1. otherwise H-covered Si(001)-2×1, band of the rock of CH3 bonded to Si (mixed with the wag of SiH2 bonded to C and Ge; the higher in wavenumber of 2 such; 2 modes per cell) at the reacting site after the step SiH3CH3(g) → SiH2CH3* + H* (at the two atoms of one dimer (bare Ge and bare Ge)), 2.4 nm² cell: r2SCAN+rVV10 (remark: the product may have lower forms) intensity-weighted band centre (harmonic) 862 cm⁻¹, harmonic frequency of the deuterated isotopologue (D replacing H) 672 cm⁻¹